Computed values

The band of the bend of OH bonded to Si (the higher in wavenumber of 2 such; one mode per cell) at the reacting site before the step Zn-O-H* + HfCl4 → Zn-O-HfCl3* + HCl (earlier: ZnMe2 binds at O-H and loses Me as CH4, then H2O replaces the grafted group's Me with OH, releasing CH4) on (101)-oriented alpha-cristobalite SiO2 with 4.9 Q3 Si-OH surface sites per nm² (1.6 nm² cell) was studied in DFT (PBEsol) (remark: not checked against measurements), where its absolute IR intensity A per cell (E-field perpendicular to the surface) equals 12 km/mol.